Crystal	Space group	Method	Result
(0001)-oriented SrTbIr4 surface	No. 166	r2SCAN meta-GGA	work function Φ 2.51 eV
InAl2N3	No. 36	r2SCAN meta-GGA	calculated VBM–CBM gap 2.78 eV